First-principles data

orthorhombic GaAl2P2As [Imm2], (010)-oriented surface, 7.8 Å film by LDA (remark: doubtful: it includes the strain energy of another functional's geometry) → surface formation energy 1.0 J m⁻²
orthorhombic FeNiB2 [Pmc2_1], (010)-oriented surface, 7.8 Å film by r²SCAN (remark: doubtful: it includes the strain energy of another functional's geometry) → surface formation energy 2.3 J m⁻²
orthorhombic Zn3TeO2 [Cmc2_1] by PW91 → average electron effective mass 0.10 m_0
VCrCl6, two-dimensional structure by r²SCAN → ionisation energy 6.8 eV
monoclinic PTaO2Se2 [Pm] by GGA-PBEsol → a-axis lattice constant 5.845 Å, b-axis length 3.352 Å, length of lattice vector c 6.367 Å, density 5.729 g/cm^3, average nearest-neighbour interatomic distance 2.085 Å, mean P–neighbor distance (6 nearest neighbors) 2.527 Å
monoclinic ordered MgSnSi0.5Ge0.5O5 [Cm] by r²SCAN (remark: doubtful: the cell and its end members may not have kept one structure) → mixing enthalpy with respect to Amm2 MgSnGeO5 and Amm2 MgSnSiO5 1.195 meV atom⁻¹
monoclinic Ag6AsPS8 [Pm] by GGA-PBEsol → mean P–neighbor distance (4 nearest neighbors) 2.072 Å, mean As–neighbor distance (4 nearest neighbors) 2.213 Å
TaNbN2 [P-6m2], (11-20) surface, 8.9 Å film by r2SCAN+SOC → calculated electronic band gap 0.0 eV
tetragonal ScTaMnCo [P4mm], (110)-oriented surface, 8.6 Å film by GGA-PBEsol (remark: doubtful) → calculated electronic band gap 0.0 eV
PbGe [F-43m], (110) surface, 11.4 Å film by GGA-PBEsol (remark: doubtful) → DOS within ~0.2 eV of E_F 0.228 states/eV per atom
cubic CaHgBi [F-43m], neutral H interstitial, 24-atom cell by GGA-PBEsol → DOS within ~0.4 eV of E_F 0.500 states/eV per atom
D022 vanadium trialuminide by r²SCAN (remark: doubtful) → DOS within ~0.2 eV of E_F 0.157 states/eV per atom
orthorhombic SnMgO2 [Aem2], two-dimensional structure, 1 layer by rev-vdW-DF2 → EA 3.4 eV
orthorhombic strontium zinc oxysulfide [Cmcm] by r2SCAN+D3(BJ) → m_h* (harmonic average over directions) 0.667 m_0, Hill-averaged shear modulus G_H 44.58 GPa, polycrystalline Young's modulus (Hill) 112.1 GPa
Li2TaNbO6 [R3], neutral Nb-on-Ta antisite, 40-atom cell by r²SCAN → calculated largest eigenvalue gap in the neighborhood of the Fermi level 3.928 eV, calculated HOMO-LUMO energy gap ΔE_HL 3.928 eV
tetragonal ordered In0.6Ga0.4As [I-4m2], (100)-oriented surface, 4.3 Å film by LAK → EA 3.8 eV
tetragonal cesium superoxide [I4/mmm], (001)-oriented surface, 17.9 Å film by GGA-PBE → E_vac − E_F 3.8 eV
trigonal WSSe [P-3m1], two-dimensional structure, 2 layers by PET-OMat-S+D3(BJ) (machine-learned potential) → cleavage energy 0.6 J m⁻²
monoclinic YAl2N3 [P2_1/m], C-on-N substitution (next to 3 Al and 3 Y), 1 in 12 by r²SCAN → a-axis lattice constant 5.670 Å, b-axis length 3.049 Å, length of lattice vector c 7.582 Å, average of the 6 shortest interatomic distances from the doping site 2.267 Å, change in cell volume per atom 1.153 %
Y2ScInN4 [R3m], neutral Sc-on-Y antisite (site 2 of 2), 32-atom cell, from the pure elements by AM05 (remark: doubtful: it includes the strain energy of another functional's geometry) → E_form -0.3 eV
trigonal ordered Si0.5Ge0.5 [P3m1], neutral Si-site vacancy, 36-atom cell by GGA-PBE (remark: doubtful) → net spin magnetisation per cell 0.250 μ_B, largest local magnetic moment (spin contribution) 0.028 μ_B
orthorhombic LaSc [Pmma] by TPSS → DOS within ~0.4 eV of E_F 1.398 states/eV per atom
orthorhombic CaGe [Cmcm], (001)-oriented surface, 15.7 Å film by LDA → surface formation energy 0.9 J m⁻²
4H-zinc sulphide [P6_3mc], (11-20)-oriented surface, 7.6 Å film by GGA-PBEsol → surface formation energy 0.5 J m⁻²